Calculated properties

- LaScGeH [No. 139]: GGA-PBEsol phonon-limited resistivity at 300 K along the best direction 38.77 μΩ cm, ratio of the highest to the lowest resistivity by direction 1.35, phonon-limited resistivity at 77 K by Ziman's formula 6.83 μΩ cm, rise of the phonon-limited resistivity with temperature at 300 K 0.377 % per K, Drude lifetime of the electrons at 300 K 18.4 fs, plasma energy in PBEsol 2.38 eV
- ZnAl [No. 129]: GGA-PBEsol phonon-limited resistivity at 300 K along the best direction 3.58 μΩ cm, ratio of the highest to the lowest resistivity by direction 1.51, phonon-limited resistivity at 77 K by Ziman's formula 0.60 μΩ cm, rise of the phonon-limited resistivity with temperature at 300 K 0.369 % per K, Drude lifetime of the electrons at 300 K 11.4 fs, plasma energy in PBEsol 10.31 eV
- LuNiCdIn4 [No. 123]: r2SCAN meta-GGA phonon-limited resistivity at 300 K along the best direction 9.91 μΩ cm, ratio of the highest to the lowest resistivity by direction 1.90, phonon-limited resistivity at 77 K by Ziman's formula in r2SCAN 2.32 μΩ cm, rise of the phonon-limited resistivity with temperature at 300 K in r2SCAN 0.35 % per K, Drude lifetime of the electrons at 300 K in r2SCAN 15.5 fs, plasma energy in r2SCAN 5.17 eV
- LiPt [No. 187]: GGA-PBEsol phonon-limited resistivity at 300 K along the best direction 3.39 μΩ cm, ratio of the highest to the lowest resistivity by direction 3.40, phonon-limited resistivity at 77 K by Ziman's formula 0.72 μΩ cm, rise of the phonon-limited resistivity with temperature at 300 K 0.36 % per K, Drude lifetime of the electrons at 300 K 23.5 fs, plasma energy in PBEsol 6.85 eV
- D022 TaNi3: GGA-PBEsol phonon-limited resistivity at 300 K along the best direction 8.58 μΩ cm, ratio of the highest to the lowest resistivity by direction 1.45, resistivity at 300 K of a square wire 8 nm wide 19.0 μΩ cm
- CaRu2P2 [No. 139]: GGA-PBEsol phonon-limited resistivity at 300 K along the best direction 12.42 μΩ cm, ratio of the highest to the lowest resistivity by direction 1.43, phonon-limited resistivity at 77 K by Ziman's formula 1.85 μΩ cm, rise of the phonon-limited resistivity with temperature at 300 K 0.39 % per K, Drude lifetime of the electrons at 300 K 17.7 fs, plasma energy in PBEsol 4.22 eV
- RaPdAs [P63/mmc]: r2SCAN meta-GGA phonon-limited resistivity at 300 K along the best direction 24.23 μΩ cm, ratio of the highest to the lowest resistivity by direction 14.78, phonon-limited resistivity at 77 K by Ziman's formula in r2SCAN 7.10 μΩ cm, rise of the phonon-limited resistivity with temperature at 300 K in r2SCAN 0.35 % per K, Drude lifetime of the electrons at 300 K in r2SCAN 8.0 fs, plasma energy in r2SCAN 4.16 eV
- NaLiPd2 [No. 187]: r2SCAN meta-GGA phonon-limited resistivity at 300 K along the best direction 2.76 μΩ cm, ratio of the highest to the lowest resistivity by direction 2.65, phonon-limited resistivity at 77 K by Ziman's formula in r2SCAN 0.61 μΩ cm, rise of the phonon-limited resistivity with temperature at 300 K in r2SCAN 0.36 % per K, Drude lifetime of the electrons at 300 K in r2SCAN 39.3 fs, plasma energy in r2SCAN 5.98 eV
- half-Heusler MgAuSn [No. 216]: GGA-PBEsol phonon-limited resistivity at 300 K along the best direction 7.33 μΩ cm, ratio of the highest to the lowest resistivity by direction 1.00, phonon-limited resistivity at 77 K by Ziman's formula 1.34 μΩ cm, rise of the phonon-limited resistivity with temperature at 300 K 0.35 % per K, Drude lifetime of the electrons at 300 K 15.1 fs, plasma energy in PBEsol 6.64 eV
- Li2MgIrSi [No. 160]: GGA-PBEsol phonon-limited resistivity at 300 K along the best direction 7.52 μΩ cm, ratio of the highest to the lowest resistivity by direction 15.91, phonon-limited resistivity at 77 K by Ziman's formula 1.53 μΩ cm, rise of the phonon-limited resistivity with temperature at 300 K 0.39 % per K, Drude lifetime of the electrons at 300 K 19.6 fs, plasma energy in PBEsol 4.78 eV
- LaAlSi2 [No. 164]: r2SCAN meta-GGA phonon-limited resistivity at 300 K along the best direction 20.09 μΩ cm, ratio of the highest to the lowest resistivity by direction 9.17, phonon-limited resistivity at 77 K by Ziman's formula in r2SCAN 3.38 μΩ cm, rise of the phonon-limited resistivity with temperature at 300 K in r2SCAN 0.39 % per K, Drude lifetime of the electrons at 300 K in r2SCAN 12.0 fs, plasma energy in r2SCAN 3.78 eV
- SrAlSi2 [No. 164]: GGA-PBEsol phonon-limited resistivity at 300 K along the best direction 39.00 μΩ cm, ratio of the highest to the lowest resistivity by direction 4.05, phonon-limited resistivity at 77 K by Ziman's formula 6.10 μΩ cm, rise of the phonon-limited resistivity with temperature at 300 K 0.39 % per K, Drude lifetime of the electrons at 300 K 11.1 fs, plasma energy in PBEsol 2.91 eV
- MoReB [No. 69]: GGA-PBEsol phonon-limited resistivity at 300 K along the best direction 14.13 μΩ cm, ratio of the highest to the lowest resistivity by direction 2.10, phonon-limited resistivity at 77 K by Ziman's formula 2.72 μΩ cm, rise of the phonon-limited resistivity with temperature at 300 K 0.39 % per K, Drude lifetime of the electrons at 300 K 6.1 fs, plasma energy in PBEsol 6.14 eV
- ZrIn3 [No. 139]: GGA-PBEsol phonon-limited resistivity at 300 K along the best direction 13.58 μΩ cm, ratio of the highest to the lowest resistivity by direction 1.07, phonon-limited resistivity at 77 K by Ziman's formula 2.53 μΩ cm, rise of the phonon-limited resistivity with temperature at 300 K 0.35 % per K, Drude lifetime of the electrons at 300 K 18.5 fs, plasma energy in PBEsol 4.36 eV
- Re3Os [No. 194]: r2SCAN meta-GGA phonon-limited resistivity at 300 K along the best direction 11.54 μΩ cm
- PdPtCd2 [P4/mmm]: GGA-PBEsol phonon-limited resistivity at 300 K along the best direction 2.18 μΩ cm, ratio of the highest to the lowest resistivity by direction 2.12, phonon-limited resistivity at 77 K by Ziman's formula 0.68 μΩ cm, rise of the phonon-limited resistivity with temperature at 300 K 0.35 % per K, Drude lifetime of the electrons at 300 K 31.7 fs, plasma energy in PBEsol 6.78 eV
- ScTaC2 [No. 123]: GGA-PBEsol phonon-limited resistivity at 300 K along the best direction 20.80 μΩ cm, ratio of the highest to the lowest resistivity by direction 1.02, resistivity at 300 K of a square wire 8 nm wide 43.1 μΩ cm
- Sc2H2S [P-3m1]: r2SCAN meta-GGA phonon-limited resistivity at 300 K along the best direction 10.96 μΩ cm, ratio of the highest to the lowest resistivity by direction 1.61, phonon-limited resistivity at 77 K by Ziman's formula in r2SCAN 1.21 μΩ cm, rise of the phonon-limited resistivity with temperature at 300 K in r2SCAN 0.421 % per K, Drude lifetime of the electrons at 300 K in r2SCAN 29.3 fs, plasma energy in r2SCAN 3.37 eV
- Zr3C2N [No. 139]: GGA-PBEsol phonon-limited resistivity at 300 K along the best direction 14.58 μΩ cm, ratio of the highest to the lowest resistivity by direction 1.04, resistivity at 300 K of a square wire 8 nm wide 23.1 μΩ cm
- SrPd3Be2 [P6/mmm]: GGA-PBEsol phonon-limited resistivity at 300 K along the best direction 4.70 μΩ cm, ratio of the highest to the lowest resistivity by direction 3.55, phonon-limited resistivity at 77 K by Ziman's formula 1.38 μΩ cm, rise of the phonon-limited resistivity with temperature at 300 K 0.387 % per K, Drude lifetime of the electrons at 300 K 19.8 fs, plasma energy in PBEsol 5.23 eV
- YCo2Si2 [No. 139]: GGA-PBEsol phonon-limited resistivity at 300 K along the best direction 9.78 μΩ cm, ratio of the highest to the lowest resistivity by direction 1.79, phonon-limited resistivity at 77 K by Ziman's formula 1.45 μΩ cm, rise of the phonon-limited resistivity with temperature at 300 K 0.40 % per K, Drude lifetime of the electrons at 300 K 22.3 fs, plasma energy in PBEsol 3.98 eV
- CaTc2Si2 [No. 139]: GGA-PBEsol phonon-limited resistivity at 300 K along the best direction 52.61 μΩ cm, ratio of the highest to the lowest resistivity by direction 8.84, phonon-limited resistivity at 77 K by Ziman's formula 15.03 μΩ cm, rise of the phonon-limited resistivity with temperature at 300 K 0.35 % per K, Drude lifetime of the electrons at 300 K 3.8 fs, plasma energy in PBEsol 4.16 eV
- TiSiS [No. 129]: GGA-PBEsol phonon-limited resistivity at 300 K along the best direction 19.03 μΩ cm, ratio of the highest to the lowest resistivity by direction 5.43, phonon-limited resistivity at 77 K by Ziman's formula 1.60 μΩ cm, rise of the phonon-limited resistivity with temperature at 300 K 0.43 % per K, Drude lifetime of the electrons at 300 K 29.7 fs, plasma energy in PBEsol 2.51 eV
- CsCl-type ScRh: GGA-PBEsol phonon-limited resistivity at 300 K along the best direction 3.59 μΩ cm, ratio of the highest to the lowest resistivity by direction 1.00, phonon-limited resistivity at 77 K by Ziman's formula 0.52 μΩ cm, rise of the phonon-limited resistivity with temperature at 300 K 0.37 % per K, Drude lifetime of the electrons at 300 K 64.7 fs, plasma energy in PBEsol 4.59 eV